Computed values

r2SCAN+rVV10 gives V2Au3P3 (space group P-6m2) a density of 10.51 g/cm³, an energy above competing phases of 113 meV/atom, a cohesive energy of 4.38 eV/atom and a states at Fermi level of 0.38 per eV per atom.